Computed values

GGA-PBE run on NbW2MoSe8 [Pmm2], -1.5% biaxial strain in the (010) plane (remark: doubtful: the average over energy may be far from the value at the Fermi level itself, and can even change the other way) finished: density of states within about 0.4 eV of the Fermi level = 0.263 states/eV per atom
GGA-PBEsol run on Mo2Si5C7 [R3m, #160], +1% biaxial strain in the (0001) plane finished: density of states within about 0.4 eV of the Fermi level = 0.265 states/eV per atom, energy relative to the unstrained cell = 3.028 meV/atom, mean in-plane stress, positive in tension = 4.479 GPa
r²SCAN run on SnZr2TaSe3S5 [P3m1, #156] finished: density of states within about 0.4 eV of the Fermi level = 0.371 states/eV per atom
GGA-PBE run on MoW3S4Te4 [Pm, #6] finished: density of states within about 0.4 eV of the Fermi level = 0.282 states/eV per atom